PBEsol+D3(BJ) predicts that BaGa2SeSTe2 in Ama2 (remark: doubtful: it includes the strain energy of another functional's geometry) has a BaGa2Se2Te2–BaGa2S2Te2 mixing energy (Cccm endmembers as reference) of 0.991 meV atom⁻¹.